DFT results

compound  case  functional  result
initially clean Ru(10-10) surface with O at a coverage of 1.1 × 10¹⁴ cm⁻²  recoil ejection of O from the surface, one trajectory with 6.261 eV imparted along the outward normal to the topmost atom, O, held to the surface by 3 O-Ru bonds, 0.92 nm² surface cell at 0 K  r2SCAN molecular dynamics  restoring force F acting on the recoiling O atom at 6.44 fs 4.23 eV/Å; restoring force F acting on the recoiling O atom at 14.37 fs 2.95 eV/Å; restoring force F acting on the recoiling O atom at 24.67 fs 1.81 eV/Å; restoring force F acting on the recoiling O atom at 37.63 fs 1.09 eV/Å; restoring force F acting on the recoiling O atom at 53.37 fs 0.53 eV/Å
TiN(100) in which 1.4 N per nm² have been replaced by O, from an initially bare slab  recoil ejection of O from the surface, single trajectory, O bonded to 5 Ti atoms of the slab and 0.14 Å lower than the highest atom, given 8.929 eV of kinetic energy along the outward normal, 0.71 nm² supercell, T = 0 K  r2SCAN molecular dynamics  restoring force F acting on the recoiling O atom at 55.32 fs 0.51 eV/Å; restoring force F acting on the recoiling O atom at 71.9 fs 0.13 eV/Å